DFT results

* half-Heusler LiMgBi (space group F-43m): r2SCAN+rVV10 root-mean-square displacement of Li along one axis at 298 K 0.151 Å, root-mean-square displacement of Mg along one axis at 298 K 0.121 Å, root-mean-square displacement of Bi along one axis at 298 K 0.106 Å
* SrHgO2 (space group R-3m): DFT-r2SCAN root-mean-square displacement of Sr along one axis at 298 K 0.110 Å, root-mean-square displacement of Hg along one axis at 298 K 0.118 Å, root-mean-square displacement of O along one axis at 298 K 0.123 Å